{"compound": "CH2CH2OH adsorbate on Rh(111) precovered with ethylcyclopentadienyl at an areal density of 1.9 nm⁻²", "system": "in-plane cell area 1.57 nm²", "method": "RPBE//rev-vdW-DF2", "remark": "the same calculation in rev-vdW-DF2 missed its lab check on clean surfaces; the clean surface's cell may differ in width", "weakening of adsorption relative to the clean surface (positive if weaker) [eV]": 0.04}
{"compound": "wurtzite ZnO with 8.33% Cd on the cation sublattice", "system": "(0001) film, εxx = εyy = -3%, single SQS cell (Zn44Cd4O48)", "method": "r²SCAN+rVV10", "mean net Bader charge of Zn [e]": 1.29, "mean net Bader charge of Cd [e]": 1.21, "mean net Bader charge of O [e]": -1.28}
{"compound": "2H-MoTe2 (space group P63/mmc) with W replacing 4.17% of the Mo atoms (5.4×10²⁰ cm⁻³)", "system": "neutral dopants periodically arranged in the layered bulk, cell fixed to the undoped r2SCAN+rVV10 one, spin-orbit interaction omitted", "method": "r²SCAN on r²SCAN+rVV10 geometries", "remark": "the same calculation in HSE06 missed its lab check", "calculated energy gap change due to doping, between the band edges of host character [eV]": 0.005}
{"compound": "a-InGaZnO4 (cooling rate 3 K/ps)", "system": "O atom (bonded to 3 In and 1 Zn; 2.98 Å from the defect) at an O vacancy with one H 2.9 Å away (charge -1; as H on metal; the missing O was bonded to 3 In; the metals nearest to the vacant site are In at 1.9 Å, In at 1.9 Å, In at 2.0 Å, Zn at 2.9 Å and Ga at 3.5 Å)", "method": "r²SCAN", "remark": "such values missed their lab check; a learned potential made the glass; metals trap two of the electrons, and in HSE06 such forms are almost never as stable as charge +1; includes a lasting rearrangement of the glass", "NQCC C_Q for ¹⁷O [MHz]": -3.43, "electric field gradient asymmetry parameter": 0.52}
{"compound": "the aqueous cleavage of the Si-O bond of Si(NH2)(OH)2-OSiH3 (a cluster model of silicon oxynitride) by HF2⁻ with NH4⁺", "system": "3 further explicit waters, etchant at 1 mol/L, its parts already together, associative path", "method": "r²SCAN-D4/SMD//B3LYP-D4", "remark": "this method missed its lab check; probably overstates the barrier, as another protonated group would leave first; a lower path may exist", "ΔG‡(25 °C, largest rise from reactants or any earlier minimum) [kJ/mol]": 55.1, "log10 of the Eyring rate constant per bond (s⁻¹) at 25 °C and 1 M preassociated etchant": 3.1}
{"compound": "(Ca, Zr)-codoped w-AlN with Ca on 16.7% and Zr on 16.7% of cation sites", "system": "(0001) film under 0% biaxial strain, one quasirandom Al32Ca8Zr8N48 supercell, lowest of the unconstrained polarization-reversal paths found, 48 f.u. reversed", "method": "LDA", "remark": "not checked against measurements", "ferroelectric switching barrier [meV per formula unit]": 38.1}
{"compound": "α-cristobalite SiO2(101) with 4.9 single silanols per nm²", "system": "Cl atom (in C2H7Cl2HfN2; bonded to Hf; accepting an H bond from O; one of 2 alike) of the adsorbed product of the step O-HfCl3* + Me2NNH2 → O-HfCl2(NHNMe2)* + HCl (earlier: HfCl4 binds at O-H and loses Cl as HCl), coverage 0.61 per nm²", "method": "HSE06 ΔSCF on r²SCAN+rVV10 geometries", "remark": "its lab check passed, but had no case like this; the product may have lower forms", "EB(Cl 2p3/2) (adsorbate-free surface E_vac = 0, calibrated to one experimental line) [eV]": 204.60}
{"compound": "Si", "space_group": "Fd-3m", "system": "cleavage through a sheet of As on Si sites in the (111) plane, 3.9 As per nm² or 1 per 2 primitive cells of the plane, neutral cell, cut between atomic planes 2.36 Å apart", "method": "r²SCAN", "rigid decohesion energy at an opening of 0.25 Å [J/m^2]": 0.207, "rigid decohesion energy at an opening of 0.45 Å [J/m^2]": 0.507, "rigid decohesion energy at an opening of 0.65 Å [J/m^2]": 0.805, "rigid decohesion energy at an opening of 0.9 Å [J/m^2]": 1.128, "rigid decohesion energy at an opening of 1.4 Å [J/m^2]": 1.629, "rigid decohesion energy at an opening of 2.2 Å [J/m^2]": 1.990}
{"compound": "monoclinic HfO2", "space_group": "P21/c", "system": "Sc on Hf's site next to a vacancy of O, charge 0, spin 1/2, on the O site with 3 Hf at a mean 2.08 Å, about C1 symmetry", "method": "PBEsol on HSE06 geometries", "sum of Hf atomic spin populations [electrons]": 0.51, "sum of O atomic spin populations [electrons]": 0.33, "sum of Sc atomic spin populations [electrons]": 0.16}
{"compound": "zincblende GaP", "system": "Mg substitutional on Ga paired with an O substitutional on P (MgGa–OP), most stable configuration of each charge state", "method": "r²SCAN", "remark": "not checked against measurements", "(-1/-2) charge transition level above the VBM [eV]": 1.55, "linear pressure coefficient of ε(-1/-2) − E_VBM [meV/GPa]": -8, "d(EC − ET)/dp, -1/-2 level [meV/GPa]": -11}
{"compound": "gaseous Zr(NH2)(NMe2)2", "system": "name: amidobis(dimethylamido)zirconium", "method": "G0W0@ωB97X-D3(BJ)//ωB97X-D3(BJ)", "remark": "not checked against measurements", "ionization energy of occupied level 13, counted from the highest, degenerate levels grouped [eV]": 15.7, "ionization energy of occupied level 14, counted from the highest, degenerate levels grouped [eV]": 15.8, "ionization energy of occupied level 15, counted from the highest, degenerate levels grouped [eV]": 19.7, "ionization energy of occupied level 16, counted from the highest, degenerate levels grouped [eV]": 22.8, "ionization energy of occupied level 17, counted from the highest, degenerate levels grouped [eV]": 25.1, "ionization energy of occupied level 18, counted from the highest, degenerate levels grouped [eV]": 26.9}
{"compound": "the reaction BH2N(C(CH3)(NCH(CH3)2))(CH(CH3)2)* → iPr-amd* + BH2* on Co(0001)", "system": "iPr-amd: N,N'-diisopropylacetamidinate", "method": "r²SCAN+rVV10//rev-vdW-DF2", "remark": "the same calculation in rev-vdW-DF2 missed its lab check; a lower, chelated state may have been missed", "energy barrier for the surface reaction from the adsorbed initial state [eV]": 1.08}
{"compound": "wurtzite AlN", "space_group": "P6_3mc", "system": "Be substitutional on Al paired with a N vacancy (BeAl–VN), charge +1, spin 1/2, about Cs symmetry, nucleus: N with 4 Al at 1.85 to 1.91 Å, 1.85 Å from the atom with the most spin, mean of 2 alike", "method": "r²SCAN on HSE06 geometries", "remark": "in a test radical the isotropic part was over 25% off the all-electron value", "isotropic part of the nitrogen-14 hyperfine tensor [MHz]": 6.46, "axial part b of the ¹⁴N hyperfine interaction (A∥ = a_iso + 2b) [MHz]": 1.60}
{"compound": "bare α-Al2O3(0001)", "system": "O atom (bonded to C and Ti) of intact adsorbed Ti(OiPr)4, coverage 0.73 per nm²", "method": "r²SCAN ΔSCF on r²SCAN+rVV10 geometries", "remark": "not checked against measurements", "O 1s XPS chemical shift vs. O bonded to C and Ti in gaseous Ti(O-i-Pr)4 [eV]": -0.11, "initial-state part of the O 1s shift (relative to O bonded to C and Ti in gaseous Ti(OiPr)4) [eV]": 1.06}
{"compound": "amorphous indium gallium zinc oxide with an atomic ratio of In:Ga:Zn = 4:1:1", "system": "O atom (bonded to 3 In and 1 Zn; 2.94 Å from the defect) at an O vacancy (charge +2; the missing O was bonded to 3 In and 2 Zn; nearest metals In at 2.3 Å, Zn at 2.5 Å, In at 2.5 Å, Zn at 2.5 Å and In at 2.6 Å)", "method": "r²SCAN", "remark": "such values missed their lab check; a learned potential made the glass; includes a lasting rearrangement of the glass", "NQCC C_Q for ¹⁷O [MHz]": -2.39, "electric field gradient asymmetry parameter": 0.20}
{"compound": "hydroxylated (0001) surface of wurtzite ZnO with 5.6 bridging OH groups per nm²", "system": "N atom (in C8H21N2Sn; bonded to 2 C and Sn, and to Zn of the surface; one of 2 alike) of the adsorbed product of the step O-H* + Sn(tBu)(NMe2)3 → O-Sn(tBu)(NMe2)2* + HNMe2, surface concentration Γ = 0.92 nm⁻²", "method": "HSE06 ΔSCF on r²SCAN+rVV10 geometries", "remark": "not checked against measurements; the slab has an unscreened polarization field; the product may have lower forms", "core-level N 1s binding-energy shift (relative to N bonded to 2 C and Sn in gaseous Sn(tBu)(NMe2)3) [eV]": -1.74}
{"compound": "MgZn3Se4", "space_group": "P-43m", "system": "Cr on Zn's site, an ordered alloy", "method": "HSE06", "remark": "this method missed its lab check", "highest stable defect charge state [e]": 1, "lowest stable charge state [e]": -1}
{"compound": "amorphous indium gallium zinc oxide with an atomic ratio of In:Ga:Zn = 2:3:1", "system": "In atom (bonded to 5 O; to 6 O without the defect; 2.15 Å from the defect) at an O vacancy (charge +2; the missing O was bonded to 4 In; nearest metals In at 2.2 Å, In at 2.4 Å, In at 2.6 Å, Ga at 2.7 Å and In at 2.8 Å)", "method": "r²SCAN", "remark": "not checked against measurements; a learned potential made the glass; without the cell's charged background, about 0.2 eV higher per unit of positive charge; with the core hole its sign may differ", "initial-state indium 1s core-electron binding energy minus its mean value in the film without defects [eV]": 0.32, "ΔEB(In 1s, initial state) with respect to the same site in the defect-free cell [eV]": 0.32}
{"compound": "solid Lu(C13H32N3Si2)(hmds)2 (C13H32N3Si2 has SMILES CC(C)N=C([N-]C(C)C)N([Si](C)(C)C)[Si](C)(C)C)", "system": "molecular crystal, space group P21/c, 4 formula units per primitive cell, hypothetical packing copied from the Ce analogue", "method": "rev-vdW-DF2", "mean Lu-N bond length [Å]": 2.226, "shortest intermolecular H···H distance [Å]": 2.14, "minimum intermolecular C–H distance [Å]": 2.72, "shortest intermolecular C···C distance [Å]": 3.59}
{"compound": "HfZrO4", "space_group": "Pc", "system": "Ge substitutional on Hf (GeHf), N↑ − N↓ equivalent to 1 μB at q = -1 and 0 μB at q = -2", "method": "HISS", "remark": "one charge is never the lowest (negative U); such barriers missed their lab check, and real ones can be far lower", "classical electron capture barrier at charge -1 from the configuration coordinate diagram [eV]": 0.16, "nonradiative electron capture barrier in the Marcus approximation, charge state -1 before capture [eV]": 0.12}
{"compound": "TiAl", "space_group": "P4/mmm", "system": "L1_0 phase under (001) equibiaxial tension with the out-of-plane stress relaxed", "method": "r²SCAN", "remark": "run without spin, though a magnetic state lies lower at the highest stress; past the first instability in r2SCAN", "d(Ti–Ti) of the most stretched bond at a biaxial strain of 8% [Å]": 3.036, "d(Ti–Ti) of the most stretched bond at a biaxial strain of 9% [Å]": 3.064, "d(Ti–Ti) of the most stretched bond at a biaxial strain of 10% [Å]": 3.092}
{"compound": "thermal ABC-type ALD of Mo5Si3 (A = MoO2Br2, B = SiCl4, C = H2) on Si-terminated Mo5Si3(110)", "system": "doses: 10 Pa for 2 s then 100 Pa for 10 s then 100 Pa for 10 s, with 5 s purges", "method": "a mean-field microkinetic model on rev-vdW-DF2 (worse than guessing on published processes)", "remark": "this model missed its lab check; some by-products' volatility is assumed; saturation is unsure, as dense layers rebuild the surface; no growth of Mo5Si3, with solid SiO2 favoured; that may be false, as this functional puts deposition too far uphill", "net growth per cycle (GPC) of Mo at 100 °C [atoms/nm²]": 0.00, "net growth per cycle (GPC) of Si at 100 °C [atoms/nm²]": 0.00, "net growth per cycle (GPC) of Mo at 200 °C [atoms/nm²]": 0.00, "net growth per cycle (GPC) of Si at 200 °C [atoms/nm²]": 0.00, "net growth per cycle (GPC) of Mo at 300 °C [atoms/nm²]": 0.00, "net growth per cycle (GPC) of Si at 300 °C [atoms/nm²]": 0.0076}
{"compound": "a-In-Ga-O (cation ratio In:Ga = 3:1)", "system": "In atom (bonded to 6 O at 2.12 to 2.37 Å), defect-free quenched configuration #8", "method": "r²SCAN with semicore states", "remark": "such values missed their lab check, which had only other elements; a learned potential made the glass", "quadrupole coupling constant C_Q of ¹¹⁵In [MHz]": -145}
{"compound": "Mo", "space_group": "Im-3m", "system": "cleavage through a sheet of P on Mo sites in the (100) plane, 2.52 P per nm² or 1 per 4 primitive cells of the plane, neutral cell, cut between atomic planes 1.58 Å apart", "method": "r²SCAN", "remark": "r2SCAN probably overstates the clean faces' magnetism", "max. atomic magnetic moment (rigid opening displacement δ = 2.2 Å) [Bohr magnetons]": 0.62, "maximum local magnetic moment at large rigid separation [Bohr magnetons]": 0.71}